{"compound": "cubic Sn4Ru4Ca3", "space_group": "I-43m", "method": "r2SCAN", "number of electrons in occupied 4d states per Ru atom": 7.6, "band center ε_4d − EF of occupied Ru states [eV]": -2.18, "number of electrons in occupied 5s states per Sn atom": 1.5, "band center ε_5s − EF of occupied Sn states [eV]": -7.77, "number of electrons in occupied 5p states per Sn atom": 3.1, "band center ε_5p − EF of occupied Sn states [eV]": -2.72}
{"compound": "C20H26N4NiO8", "space_group": "P-1", "method": "r2SCAN+rVV10", "hole effective mass mh* at 4° from [100] [m_e]": 2.6, "effective hole mass at 4 degrees from the direction perpendicular to the a–c plane [m_e]": 15}
{"compound": "tetragonal ZnPdCaGe2", "space_group": "I-4m2", "method": "r2SCAN", "elastic tensor component C11 [GPa]": 144, "elastic tensor component C12 [GPa]": 37.8, "elastic tensor component C13 [GPa]": 64.1, "elastic tensor component C33 [GPa]": 162, "elastic tensor component C44 [GPa]": 37.9, "elastic tensor component C66 [GPa]": 25.2}
{"compound": "monoclinic Y3GdS6", "space_group": "P21/m", "method": "r2SCAN", "electron effective mass along [010] [m_e]": 0.44, "electron effective mass in a direction tilted 2 degrees from the perpendicular to the ab plane [m_e]": 0.99, "me* (2° from [100]) [m_e]": 2.1}
{"compound": "orthorhombic Rh5W3", "space_group": "Amm2", "method": "r2SCAN", "L* value": 83, "CIELAB red-green coordinate a*": 0.00, "b* value": -1, "CIELAB chroma": 1}
{"compound": "UVC2", "space_group": "Pnma", "method": "r2SCAN", "worst-axis resistivity scaling figure of merit ρ0 × λ [×10⁻¹⁶ Ω m²]": 22.4}
{"compound": "MgAg3Ga2", "space_group": "Cmmm", "method": "r2SCAN", "plasma frequency [eV]": 7.55, "root-mean-square Fermi velocity [×10⁵ m/s]": 11.4, "ρ0 × λ [×10⁻¹⁶ Ω m²]": 10.2, "plasma frequency along the direction where it is lowest [eV]": 7.24, "largest intraband plasma frequency [eV]": 7.82, "product of resistivity and electron mean free path along the most favourable axis [×10⁻¹⁶ Ω m²]": 9.63}
{"compound": "hexagonal Be", "space_group": "P63/mmc", "method": "r2SCAN", "interband part of Im ε(ω) at a photon energy of 0.5 eV": 19, "interband part of Im ε(ω) at a photon energy of 0.75 eV": 17, "interband part of Im ε(ω) at a photon energy of 1 eV": 16, "interband part of Im ε(ω) at a photon energy of 1.25 eV": 17, "interband part of Im ε(ω) at a photon energy of 1.5 eV": 18, "interband part of Im ε(ω) at a photon energy of 2 eV": 17}
{"compound": "rhombohedral ScYSe2", "space_group": "R-3m", "method": "r2SCAN", "interband part of Im ε(ω) at a photon energy of 3 eV": 0.90, "interband part of Im ε(ω) at a photon energy of 5 eV": 7.1}
{"compound": "monoclinic Zn11MnZr", "space_group": "C2/m", "method": "r2SCAN", "Vzz(Zr) [×10²¹ V/m²]": -4.55, "Zr quadrupolar asymmetry parameter ηQ": 0.21, "magnitude of CQ(Zr) [MHz]": 19.4, "highest-frequency Zr NQR line [MHz]": 5.76, "Vzz(Mn) [×10²¹ V/m²]": 2.54, "Mn quadrupolar asymmetry parameter ηQ": 0.74}
{"compound": "tetragonal CoSr2N2", "space_group": "I4/mmm", "method": "r2SCAN", "magnetic moment per atom [μB/atom]": 0.00}
{"compound": "monoclinic SmPmLi2Se4", "space_group": "P2/m", "method": "r2SCAN", "valence-band separation Ev1 − Ev2 [eV]": 0.12}
{"compound": "monoclinic Ir2Ni4Fe", "space_group": "C2/m", "method": "r2SCAN", "volume dependence of the magnetic moment, ∂ln m/∂ln V": 1.25, "bulk modulus B [GPa]": 234}
{"compound": "monoclinic C11H6N2O", "space_group": "P21/c", "method": "r2SCAN+rVV10", "computed minimum direct band gap [eV]": 2.98}
{"compound": "monoclinic W4VTi", "space_group": "C2/m", "method": "r2SCAN", "heat of formation [eV per atom]": -0.07}
{"compound": "tetragonal Co5TaSc2B2", "space_group": "P4/mbm", "method": "r2SCAN", "magnetic moment per atom [μB/atom]": 0.11}